Computed values

With r²SCAN+rVV10, we obtain for In2CaSe4 (R-3m) a density of 4.77 g/cm³, an energy above competing phases of 32 meV/atom and a cohesive energy of 3.72 eV/atom.

Calculations on GaDy3Se2 (Immm) with r²SCAN yield a density of 8.12 g/cm³, an energy above competing phases of 3 meV/atom and a states at Fermi level of 0.19 per eV per atom.

Calculations on K2SeO4 (Pnma) with r²SCAN+rVV10 yield a density of 3.20 g/cm³, an energy above competing phases of -146 meV/atom and a cohesive energy of 3.87 eV/atom. Measurements on it find a density of 3066 kg/m³ (orthorhombic, 298 K).

Calculations on AuPdCs2Br6 (I4/mmm) with r²SCAN+rVV10 yield a density of 5.76 g/cm³, an energy above competing phases of 10 meV/atom, a cohesive energy of 2.94 eV/atom and a states at Fermi level of 0.16 per eV per atom.

With GGA-PBEsol, we obtain for Pd7Se2 (P21/c) a density of 10.88 g/cm³, an energy above competing phases of 10 meV/atom and a states at Fermi level of 0.48 per eV per atom.

Calculations on Ni4Au2Si7 (C2/m) with r²SCAN yield a density of 7.65 g/cm³, an energy above competing phases of -3 meV/atom, a cohesive energy of 4.81 eV/atom and a states at Fermi level of 0.14 per eV per atom.

Calculations on Ga17Nb36GeC18 (P-6m2) with r²SCAN yield a density of 7.69 g/cm³, an energy above competing phases of 1 meV/atom, a cohesive energy of 6.45 eV/atom and a states at Fermi level of 0.39 per eV per atom.

Calculations on CdNi2La2 (P4/mbm) with r²SCAN+rVV10 yield a density of 7.68 g/cm³, an energy above competing phases of 10 meV/atom, a cohesive energy of 4.24 eV/atom and a states at Fermi level of 0.65 per eV per atom.